Calculated properties

Crystal & Space group & Case & Theory & Remark & Formation energy [eV] \\
\hline
Cr3V & Cmcm & neutral vacancy on the Cr sublattice (next to 4 Cr and 4 V), in the vanadium-rich limit, using a cell of 32 atoms & GGA-PBEsol & - & 3.07 \\
ordered AlAs0.25Sb0.75 & I-42m & neutral vacancy on the Sb sublattice (site 3 of 3), 32-site supercell, all Δμ = 0 relative to the elemental phases & DFT-LDA & doubtful: it includes the strain energy of another functional's geometry & 3.80 \\
MgTe7Zn6 & R3m & neutral vacancy on the Zn sublattice (site 6 of 6), 42-site supercell, all Δμ = 0 relative to the elemental phases & r²SCAN & - & 2.71 \\
Ca2CuP2Pd & P-6m2 & neutral vacancy on the Ca sublattice, 24-site supercell, all Δμ = 0 relative to the elemental phases & r²SCAN & doubtful & 4.26 \\
Ag3Zn4Al4 & P-1 & neutral Zn-on-Al antisite (next to 4 Ag, 3 Al and 5 Zn), 33-atom cell, from the pure elements & BEEF-vdW & doubtful: it includes the strain energy of another functional's geometry & -0.06 \\
Rh3IrGe4 & Pm & neutral Ge vacancy (site 3 of 4), 32-atom cell, from the pure elements & GGA-PBEsol & - & 3.39 \\
ordered RuCl2.5I0.5 & Amm2 & neutral vacancy on the Cl sublattice (site 2 of 3), 32-site supercell, all Δμ = 0 relative to the elemental phases & PET-MAD-S 1.6 (machine-learned potential) & doubtful: it includes the strain energy of another functional's geometry & 2.92 \\
AsGaInP & R3m & neutral vacancy on the P sublattice (site 2 of 4), 48-site supercell, all Δμ = 0 relative to the elemental phases & r²SCAN & - & 2.74 \\
Ti2TaB6 & P-31m & neutral Ta vacancy, 54-atom cell, from the pure elements & r²SCAN & - & 2.95 \\
Ta3W & P4/mmm & neutral vacancy on the Ta sublattice (next to 4 Ta and 4 W), in the tungsten-rich limit, using a cell of 32 atoms & MACE-MPA-0 (machine-learned potential) & - & 3.74 \\
AlAs3In5Sb3 & P3m1 & neutral vacancy on the As sublattice (site 2 of 3), 36-site supercell, all Δμ = 0 relative to the elemental phases & GGA-PBEsol & - & 1.92 \\
Mg14YSn & P-6m2 & neutral H interstitial, 32-atom cell, from the pure elements & optB88-vdW & doubtful: it includes the strain energy of another functional's geometry & -0.42 \\